formula, symmetry, theory, ⟨γ⟩_Wulff [J m⁻²], surface area fraction of the dominant form on the equilibrium crystal shape [%], equilibrium crystal shape (ECS) flatness, elongation of the Wulff polyhedron, sphericity Ψ of the equilibrium particle shape, E_f of a 5 nm nanoparticle [eV/atom]
TaV2In2C2, P-3m1, GGA-PBEsol, 1.31, 59, 1.51, 1, 0.83, -0.273